Calculated properties

the Pt_Si defect 3.3 Å beneath the Ni/Si-terminated (010) surface of NiSi (lattice parameters b < a < c) was studied in rev-vdW-DF2 (remark: this method missed its lab check on pure metals), where its substitution energy of Pt for Si relative to bulk Pt and bulk Si equals 1.01 eV and its E$_{segr}$ from a like site at 5.0 Å depth to this site (negative if exothermic) equals -0.50 eV.
Within rev-vdW-DF2, the O_Sc defect 4.9 Å beneath the Al/Sc-terminated (111) surface of Al$_{3}$Sc (O does not stay on-site when relaxed) (remark: this method missed its lab check on pure metals) is found to have an E$_{f}$(O_Sc) referenced to H$_{2}$O(g) − H$_{2}$(g) and solid Sc of 1.68 eV.
substitutional Zn at the Si site 5.4 Å below the Sc-terminated ScSi(010) surface (axes c < a < b) was studied in rev-vdW-DF2 (remark: this method missed its lab check on pure metals; run without spin, though it may be magnetic), where its substitution energy of Zn for Si relative to bulk Zn and bulk Si equals 1.07 eV.
Al in place of one Ir atom 0.7 Å below the stepped Ir(211) surface was studied in r2SCAN+rVV10 on rescaled rev-vdW-DF2 geometries (remark: the same calculation in rev-vdW-DF2 missed its lab check on pure metals), where its substitution energy of Al for Ir relative to bulk Al and bulk Ir equals -2.25 eV and its E$_{segr}$ from a like site at 4.6 Å depth to this site (negative if exothermic) equals -0.81 eV.
Within BEEF-vdW on rescaled rev-vdW-DF2 geometries, substitutional Mo at the Nb site 0.7 Å below the Si-terminated NbSi$_{2}$(10$\bar{1}$2) surface (remark: the same calculation in rev-vdW-DF2 missed its lab check on pure metals) is found to have a substitution energy of Mo for Nb relative to bulk Mo and bulk Nb of 0.10 eV and an E$_{segr}$ from a like site at 4.1 Å depth to this site (negative if exothermic) of -0.19 eV.
substitutional B at a site 0.3 Å below the Ru(10$\bar{1}$1) surface was studied in BEEF-vdW on rescaled rev-vdW-DF2 geometries (remark: the same calculation in rev-vdW-DF2 missed its lab check on pure metals), where its energy change on replacing one ruthenium atom with boron drawn from gaseous BH$_{3}$ less 3/2 H$_{2}$, the removed atom going to solid ruthenium equals -0.48 eV and its E$_{segr}$ from a like site at 4.4 Å depth to this site (negative if exothermic) equals -1.52 eV.
Mo/Si-terminated tetragonal MoSi$_{2}$(110) with one Si atom 4.5 Å below the surface replaced by Cu was studied in r2SCAN+rVV10 on rescaled rev-vdW-DF2 geometries (remark: the same calculation in rev-vdW-DF2 missed its lab check on pure metals; run without spin, though it may be magnetic), where its substitution energy of Cu for Si relative to bulk Cu and bulk Si equals 1.87 eV.
the Si-terminated (021) surface of C49-TiSi$_{2}$ containing one P-on-Ti point defect at a depth of 4.5 Å (axes a < c < b, P relaxes off the site) was studied in rev-vdW-DF2 (remark: this method missed its lab check on pure metals; the real surface would probably be partly covered by its own adatoms; metastable, as a structure with a displaced host atom lies over 1 eV lower), where its energy change on replacing one titanium atom with phosphorus drawn from gaseous PH$_{3}$ less 3/2 H$_{2}$, the removed atom going to solid titanium equals 4.13 eV.
substitutional As at a site 1.4 Å below the Mo(100) surface was studied in BEEF-vdW on rescaled rev-vdW-DF2 geometries (remark: the same calculation in rev-vdW-DF2 missed its lab check on pure metals), where its energy change on replacing one molybdenum atom with arsenic drawn from gaseous AsH$_{3}$ less 3/2 H$_{2}$, the removed atom going to solid molybdenum equals -0.11 eV and its E$_{segr}$ from a like site at 4.6 Å depth to this site (negative if exothermic) equals -0.19 eV.
Ni-site Al in amorphous Ni$_{55}$W$_{45}$ (average over sites) was studied in r²SCAN (remark: not checked against measurements; a learned potential made the glass), where its E$_{sub}$ (vs. bulk Al and bulk Ni) equals -0.70 eV.
substitutional Ge at the Ni site 4.3 Å below the Al-terminated NiAl(100) surface was studied in BEEF-vdW on rescaled rev-vdW-DF2 geometries (remark: the same calculation in rev-vdW-DF2 missed its lab check on pure metals; the clean slab may be magnetic; run without spin, though it may be magnetic), where its incorporation energy of Ge in place of Ni with respect to crystalline Ge and ferromagnetic crystalline Ni equals 2.57 eV.
Within BEEF-vdW on rescaled rev-vdW-DF2 geometries, substitutional Nb at a site 2.2 Å below the W(110) surface (remark: the same calculation in rev-vdW-DF2 missed its lab check on pure metals) is found to have a substitution energy of Nb for W relative to bulk Nb and bulk W of -0.37 eV and an E$_{segr}$ from a like site at 4.4 Å depth to this site (negative if exothermic) of 0.01 eV.
C in place of one Ni atom 0.7 Å below the Ni-terminated δ-Ni2Si(100) surface (axes b < a < c, C relaxes off the site) was studied in r2SCAN+rVV10 on rescaled rev-vdW-DF2 geometries (remark: the same calculation in rev-vdW-DF2 missed its lab check on pure metals; the clean slab may be magnetic), where its substitution energy E$_{sub}$ with μ_C = E(CH$_{4}$) − 2 E(H$_{2}$) in the gas phase and μ_Ni from FM bulk Ni equals 3.87 eV.
Within rev-vdW-DF2, iodine incorporated at one Si lattice site 4.6 Å beneath the NiSi$_{2}$(111) surface (Si-terminated) (remark: this method missed its lab check on pure metals) is found to have an I-for-Si substitutional energy with μ(I) = E(HI, gas) − ½E(H$_{2}$, gas) and μ(Si) = E(solid Si) per atom of 3.74 eV.
Within RPBE on rescaled rev-vdW-DF2 geometries, substitutional O at the Zr site 1.1 Å below the Si-terminated ZrSi$_{2}$(021) surface (axes c < a < b, O relaxes off the site) (remark: the same calculation in rev-vdW-DF2 missed its lab check on pure metals; metastable, as the impurity lies over 1 eV lower away from the site) is found to have an E$_{f}$(O_Zr) referenced to H$_{2}$O(g) − H$_{2}$(g) and solid Zr of 3.67 eV and an E$_{segr}$ from a like site at 4.6 Å depth to this site (negative if exothermic) of -0.82 eV.
substitutional Zr at the Co site 0.7 Å below the Si-terminated CoSi$_{2}$(111) surface was studied in RPBE on rescaled rev-vdW-DF2 geometries (remark: the same calculation in rev-vdW-DF2 missed its lab check on pure metals; the thin clean slab is slightly more stable with its upper planes slid), where its incorporation energy of Zr in place of Co with respect to crystalline Zr and ferromagnetic crystalline Co equals 0.71 eV.
substitutional Ga at a site 1.9 Å below the Pd(100) surface was studied in r2SCAN+rVV10 on rescaled rev-vdW-DF2 geometries (remark: the same calculation in rev-vdW-DF2 missed its lab check on pure metals), where its energy change on replacing one palladium atom with gallium drawn from gaseous GaH$_{3}$ less 3/2 H$_{2}$, the removed atom going to solid palladium equals -3.84 eV and its E$_{segr}$ from a like site at 3.9 Å depth to this site (negative if exothermic) equals -0.07 eV.
Within rev-vdW-DF2, the Sn_Al defect 2.1 Å beneath the Al/Co-terminated (110) surface of CoAl (remark: this method missed its lab check on pure metals) is found to have a Sn-for-Al substitution energy vs. α-Sn(s) and Al(s) of 1.68 eV and an E$_{segr}$ from a like site at 4.1 Å depth to this site (negative if exothermic) of -0.21 eV.
B substituting for one Co atom 4.0 Å beneath the (0001) surface of ferromagnetic Co was studied in RPBE on rescaled rev-vdW-DF2 geometries (remark: the same calculation in rev-vdW-DF2 missed its lab check on pure metals), where its B-for-Co substitutional energy with μ(B) = E(BH$_{3}$, gas) − (3/2)E(H$_{2}$, gas) and μ(Co) = E(FM bulk Co) per atom equals 0.25 eV.
Within RPBE on rescaled rev-vdW-DF2 geometries, tungsten incorporated at one Si lattice site 4.5 Å beneath the IrSi(011) surface (Si-terminated) (lattice parameters b < a < c) (remark: the same calculation in rev-vdW-DF2 missed its lab check on pure metals; a whole plane shifted sideways, so it may depend on the slab's size) is found to have a substitution energy of W for Si relative to bulk W and bulk Si of 2.06 eV.
Within RPBE on rescaled rev-vdW-DF2 geometries, Ga in place of one Rh atom 2.3 Å below the Al/Rh-terminated RhAl(110) surface (remark: the same calculation in rev-vdW-DF2 missed its lab check on pure metals) is found to have an energy change on replacing one rhodium atom with gallium drawn from gaseous GaH$_{3}$ less 3/2 H$_{2}$, the removed atom going to solid rhodium of 1.10 eV and an E$_{segr}$ from a like site at 4.3 Å depth to this site (negative if exothermic) of -0.71 eV.
Within rev-vdW-DF2, the Al-terminated θ-CuAl$_{2}$(001) slab with one Ti-for-Al substitution in its top atomic layer (remark: this method missed its lab check on pure metals) is found to have a substitution energy of Ti for Al relative to bulk Ti and bulk Al of 0.31 eV and an E$_{segr}$ from a like site at 4.7 Å depth to this site (negative if exothermic) of 0.60 eV.
the Al/Ir-terminated (110) face of IrAl with one germanium atom substituted at a top-layer aluminum site was studied in RPBE on rescaled rev-vdW-DF2 geometries (remark: the same calculation in rev-vdW-DF2 missed its lab check on pure metals), where its substitution energy of Ge for Al relative to bulk Ge and bulk Al equals 0.59 eV and its E$_{segr}$ from a like site at 4.4 Å depth to this site (negative if exothermic) equals -1.51 eV.
Within BEEF-vdW on rescaled rev-vdW-DF2 geometries, substitutional Mo at a site 2.2 Å below the Rh(111) surface (remark: the same calculation in rev-vdW-DF2 missed its lab check on pure metals) is found to have a substitution energy of Mo for Rh relative to bulk Mo and bulk Rh of -1.39 eV and an E$_{segr}$ from a like site at 4.3 Å depth to this site (negative if exothermic) of -0.42 eV.